First-principles data

crystal	system	theory	remark	⟨d(OH–cation)⟩ for OH shared by 3 cations (lower-vacuum-level surface) [Å]	avg. Bader charge of 3-fold cation-coordinated OH on the slab face with lower E_vac [e]	average bond length of H2O bonded to 1 cation on the surface with the lower vacuum level [Å]	average H2O Bader charge on the termination with the lower vacuum level (species bound to 1 cation) [e]
vacuum-separated HfO2 (-101) slab containing 8 cation layers and constructed from the monoclinic structure (space group P21/c)	H2O coverage of 3 per 35 Å² on each side	r²SCAN+rVV10	not checked against measurements; sensitive to the arrangement of H	2.29	-0.70	2.25	-0.02